DFT results

formula & symmetry & case & method & remark & result \\
\hline
Sb$_{2}$AsS$_{2}$ & C2/m & ruthenium-for-sulfur substitution (3-fold site), 1 in 12 & HSE06 & - & calculated widest band gap in the vicinity of the Fermi level 0.528 eV; calculated HOMO-LUMO gap 0.528 eV \\
Gd2CuO4 & I4/mmm & (100) surface, 5.8 Å film & r2SCAN & doubtful: it includes the strain energy of another functional's geometry & surface energy γ 1.39 J m⁻² \\
Zr4TiC5 & C2/m & - & r2SCAN+SOC & - & density of electronic states g(E) within roughly 0.4 eV on either side of the Fermi level 0.143 states/eV per atom \\
LiCN$_{4}$H$_{2}$O & P$\bar{1}$ & isolated sheet, 2 layers & rVV10 & - & cleavage energy E$_{cl}$ 0.75 J m⁻² \\
TaW$_{2}$Mo$_{8}$ intermetallic & C2/m & (001) surface plane, 11.9 Å film & PBEsol & - & density of electronic states g(E) within roughly 0.2 eV on either side of the Fermi level 0.682 states/eV per atom \\
Rb$_{2}$K$_{2}$HClBr$_{2}$ & P2/m & - & r2SCANh & doubtful: it includes the strain energy of another functional's geometry & ΔE$_{mix}$ vs. P2/m K$_{4}$HClBr$_{2}$ and P2/m Rb$_{4}$HClBr$_{2}$ 10.54 meV per atom \\
ZrPd2In & Fm-3m & (110) surface, 9.2 Å film & WC & - & density of electronic states g(E) within roughly 0.2 eV on either side of the Fermi level 0.724 states/eV per atom \\
SrPbBaBN3 & I4/mmm & - & PBEsol & doubtful: the cell and its end members may not have kept one structure & ΔE$_{mix}$ vs. P4/mmm Sr$_{2}$BaBN$_{3}$ and P4/mmm Pb$_{2}$BaBN$_{3}$ -31.69 meV per atom \\
lithium silver lutetium telluride LiAgLu$_{2}$Te$_{4}$ & P2/m & - & optB88-vdW & doubtful: it includes the strain energy of another functional's geometry & ΔE$_{mix}$ vs. P$\bar{3}$m1 LiLuTe$_{2}$ and P$\bar{3}$m1 AgLuTe$_{2}$ 2.197 meV per atom \\
Cd$_{4}$MnS$_{4}$Se & I$\bar{4}$ & phosphorus-for-sulfur substitution, 8.33% P & r2SCAN & - & a-axis length 9.264 Å; lattice parameter c 5.857 Å; ⟨d$_{NN}$⟩ (dopant site, 4-fold coordination) 2.476 Å; per-atom volume change ΔV/V$_{0}$ -0.420 % \\
titanium zinc nitride Ti$_{3}$ZnN & P6$_{3}$/mmc & - & HSE06 & - & density of electronic states g(E) within roughly 0.4 eV on either side of the Fermi level 0.282 states/eV per atom \\
Nb$_{6}$NiAu intermetallic & Pm$\bar{3}$ & neutral missing niobium atom, 32-atom cell & HISS & - & density of electronic states g(E) within roughly 0.4 eV on either side of the Fermi level 0.746 states/eV per atom \\
K2SnTeO6 & R3 & neutral O vacancy (site 2 of 2), 30-atom cell, from the pure elements & PBEsol & - & formation energy E$_{f}$ 2.75 eV \\
Ti$_{3}$W$_{2}$Zn intermetallic & P4/mmm & (110) surface plane, 6.7 Å film & r2SCAN & - & average nearest-neighbour interatomic distance 2.661 Å; slab thickness d between the centres of the outermost atoms 4.441 Å; minimum interatomic distance 2.619 Å \\
zirconium vanadium sulfide Zr$_{3}$VS$_{8}$ & R$\bar{3}$m & isolated sheet, 2 layers & LDA & - & density of electronic states g(E) within roughly 0.2 eV on either side of the Fermi level 0.388 states/eV per atom; DOS spin polarization near E$_{F}$ 97.90 %; highest spin magnetic moment among all atomic sites 1.169 μ_B \\
Cs$_{2}$Rb$_{2}$TeSe & Imma & - & PBEsol & - & formation energy from the elements -1.03 eV per atom \\
PrZnSbO & P4/nmm & (101) surface, 3.7 Å film & PBEsol & - & work function φ 3.41 eV \\
rhombohedral perovskite KNbO$_{3}$ & - & neutral missing oxygen atom, 35-atom cell & r2SCAN & - & mean radial shift ⟨Δr⟩ of the defect's first neighbours (negative if inward) 0.241 Å; largest displacement of a host atom 0.346 Å \\
tantalum niobium molybdenum carbide TaNb$_{2}$MoC$_{2}$ & P3m1 & silicon-for-carbon substitution (next to 6 Nb), 1 in 8 & optPBE-vdW & - & density of electronic states g(E) within roughly 0.4 eV on either side of the Fermi level 0.438 states/eV per atom \\
Ba2Au6Ge3 & P-62m & (10-10) surface, 20.5 Å film & r2SCAN+SOC & - & density of electronic states g(E) within roughly 0.2 eV on either side of the Fermi level 0.383 states/eV per atom \\
TaNbN2 & P-6m2 & (11-20) surface, 8.8 Å film & r2SCAN & - & work function φ 4.39 eV \\
Ag$_{5}$Cu$_{4}$ intermetallic & Fmm2 & - & r2SCAN+SOC & doubtful: it includes the strain energy of another functional's geometry & formation energy from the elements 0.10 eV per atom \\
VRh intermetallic & - & thin film exposing the (001) face, about 13 Å thick (on the ordered crystal's own axes), with Ru for the outermost Rh & PBEsol & - & average nearest-neighbour interatomic distance 2.550 Å; thickness t measured between outermost atomic centres 10.68 Å; separation between a replacement atom and the closest atom in the rest of the thin film 2.588 Å \\
Ta3WMo2 & P4/mmm & - & EAM (force field) & - & C44 105.3 GPa; VRH Poisson's ratio 0.320; longitudinal wave velocity of the polycrystalline aggregate 4.785 km/s; transverse elastic wave velocity in the polycrystal 2.461 km/s; Debye temperature from elastic constants 320.7 K \\
Si$_{3}$C$_{4}$ & Imm2 & nitrogen-for-carbon substitution (site 6 of 8), 6.25% N & r2SCAN & - & a-axis length 2.914 Å; b lattice parameter 2.976 Å; lattice parameter c 31.36 Å; ⟨d$_{NN}$⟩ (dopant site, 4-fold coordination) 1.857 Å; per-atom volume change ΔV/V$_{0}$ -0.922 % \\
CoPt$_{2}$Ni intermetallic & Cm & copper-for-nickel substitution (site 3 of 3), 1 in 12 & r2SCAN & - & density of electronic states g(E) within roughly 0.4 eV on either side of the Fermi level 0.868 states/eV per atom; DOS spin polarization near E$_{F}$ -60.16 %; total spin moment per cell 44.14 μ_B; highest spin magnetic moment among all atomic sites 2.218 μ_B \\
In$_{2}$Ga$_{5}$P$_{6}$As & P1 & - & r2SCAN & - & a-axis length 3.956 Å; b lattice parameter 8.895 Å; lattice parameter c 9.722 Å \\
Sc4O5 & I4/m & (001) surface, 8.6 Å film & HSE06 & - & density of electronic states g(E) within roughly 0.2 eV on either side of the Fermi level 0.283 states/eV per atom \\
tetradymite-type Bi2Te2Se & R-3m & Re substituting for Bi, 1 in 14 & LDA & doubtful: it includes the strain energy of another functional's geometry & substitution energy E$_{sub}$ 2.53 eV \\
fluorite PuO$_{2}$ & - & neutral lithium interstitial defect, 24-atom cell & PBEsol & doubtful & density of electronic states g(E) within roughly 0.4 eV on either side of the Fermi level 1.144 states/eV per atom; DOS spin polarization near E$_{F}$ 100 % \\
Au3InBi2 & Cmcm & - & rSCAN & - & density of electronic states g(E) within roughly 0.4 eV on either side of the Fermi level 0.356 states/eV per atom \\
NaLiZnSe2 & C2/m & (110) surface, 7.6 Å film & PBEsol & - & surface energy γ 0.54 J m⁻² \\